DFT results

clean (0001) face of Al2O3 in the alpha phase, surface Al atom (bonded to 3 O, and to O of the adsorbate; 0.3 Å above the adsorbate-free surface's top heavy atom) beside intact adsorbed CO2, 0.73 nm⁻² coverage by r2SCAN+rVV10 → shortest bond length Al-O 1.71 Å, longest bond length Al-O 1.74 Å, bond length Al-O (to the adsorbate) 2.01 Å